Simulation summary

Al2Si2O7 [Fd-3m] was studied in optB88-vdW, where its mean electron mass equals 0.38 electron masses.
C13H10N4Te5 [C2] (+1.5% biaxial strain in the (010) plane, other dimensions held) was studied in r²SCAN+D4+SOC (remark: doubtful), where its mean electron mass equals 2.85 electron masses.
Li3Nb2S11 [C2/c, No. 15] was studied in PBEsol, where its mean electron mass equals 1.33 electron masses.
ordered In0.8Ga0.2P [I-4, No. 82] was studied in HISS, where its mean electron mass equals 0.11 electron masses.
Ba3HfTi2O9 [Amm2, No. 38] (-1.5% biaxial strain in the (010) plane) was studied in PBEsol, where its mean electron mass equals 1.73 electron masses.
Within r2SCAN, Na2SiSe3 [Cmc2_1, No. 36] (+1% biaxial strain in the (001) plane, other dimensions held) is found to have a mean electron mass of 0.34 electron masses.
Within PBEsol, K2SrCd2Te4 [C2/m, No. 12] (-1.6% biaxial strain in the (010) plane) is found to have a mean electron mass of 0.18 electron masses.
Mg6S3SeTe2 [Cm, No. 8] was studied in r2SCAN, where its mean electron mass equals 0.26 electron masses.
21R-SiC [R3m, No. 160] was studied in r2SCAN, where its mean electron mass equals 0.49 electron masses. In experiments on SiC (phase not stated), the electron mass is 0.6 m_e (mean value).
Within TASK, Mg2PbSnS4 [P2/m] (remark: doubtful) is found to have a mean electron mass of 0.35 electron masses.
A 2D form of ordered GeSe0.75Te0.25 was studied in HSE06, where its mean electron mass equals 0.16 electron masses.
NaAlSiS4 [I-4, No. 82] (on the lattice of AgAlSiS4) was studied in MS0, where its mean electron mass equals 0.69 electron masses.